When W (wolfram) (space group Im-3m) ([100] tensile test at a constant confining pressure of 4 GPa, other stresses relaxed, stress and strain measured from the hydrostatically compressed state) is calculated with DFT (r2SCAN), the shortest W-W distance (among the unstrained crystal's neighbours, at the highest stress) is 2.8 Å and the longest W-W distance (among the unstrained crystal's neighbours, at the highest stress) is 3.63 Å.